When polar orthorhombic (Pca21) Hf0.75Zr0.25O2 with La on 12.5% of the cation sites and compensating vacancies on 3.12% of the O sites (stress-free, one quasi-random Hf21Zr7La4O62 cell) is calculated with DFT-HSE06 (remark: not checked against measurements; the polar phase is strongly distorted), the mean optical dielectric constant is 4.40.

When monoclinic (P21/c) ZrO2 where Gd and Ge occupy 12.5% and 6.25% of the cation sites and compensating vacancies occupy 3.12% of the O sites (no applied stress, one SQS realization with cell contents Zr26Gd4Ge2O62) is calculated with r2SCAN+rVV10 (remark: not checked against measurements), the mean optical dielectric constant is 4.68.

When monoclinic (P21/c) ZrO2 where Al and Ge occupy 12.5% and 6.25% of the cation sites and compensating vacancies occupy 3.12% of the O sites (no applied stress, one SQS realization with cell contents Zr26Al4Ge2O62) is calculated with DFT (LDA) (remark: not checked against measurements), the mean optical dielectric constant is 4.98.

When monoclinic (P21/c) HfO2 with V on 12.5% of the cation sites and compensating vacancies on 3.12% of the cation sites (stress-free, one quasi-random Hf27V4O64 cell) is calculated with r2SCAN+rVV10 (remark: not checked against measurements), the mean optical dielectric constant is 4.86.

When In/Ta co-substituted Hf0.5Zr0.5O2 (monoclinic, P21/c) with cation fractions of 12.5% and 12.5%, respectively (no applied stress, one SQS realization with cell contents Hf12Zr12In4Ta4O64) is calculated with DFT-PBEsol (remark: not checked against measurements), the mean optical dielectric constant is 5.22.

We ran DFT-PBEsol on tetragonal (P42/nmc) Hf0.5Zr0.5O2 with uncompensated vacancies on 3.12% of the O sites (stress-free, one quasi-random Hf16Zr16O62 cell) (remark: not checked against measurements) and found that its mean optical dielectric constant is 5.90.

We ran DFT-PBEsol on polar orthorhombic (Pca21) ZrO2 with La on 12.5% of the cation sites and compensating vacancies on 3.12% of the O sites, with the dopants filling adjacent cation planes in turn, normal to the polar phase's a axis (stress-free, Zr28La4O62 cell) (remark: not checked against measurements; a more distorted form of the stress-free polar phase is lower) and found that its mean optical dielectric constant is 5.40.

We ran DFT-r2SCAN on Lu/Ta co-substituted Hf0.5Zr0.5O2 (monoclinic, P21/c) with cation fractions of 6.25% and 6.25%, respectively (no applied stress, one SQS realization with cell contents Hf14Zr14Lu2Ta2O64) (remark: not checked against measurements) and found that its mean optical dielectric constant is 4.72.